Computed values

A Ti atom (bonded to 4 I, and to 3 O of the surface) of intact adsorbed TiI4 on bare alpha-Al2O3 (0001) (surface coverage 0.73 nm⁻²) was studied in HSE06 ΔSCF on r2SCAN+rVV10 geometries (remark: its lab check passed, but had no case like this; partly dissociated, with a bond stretched by over 18%; its calibration, in a metal, may not carry over; at best metastable, as a reacted form is lower; less sure, as electrons probably drifted into a level that the hole pulls down; less sure for a transition metal in a compound), where its core-level Ti 2p3/2 binding energy (from the vacuum level of the adsorbate-free surface, calibrated to one measured line) equals 462.61 eV.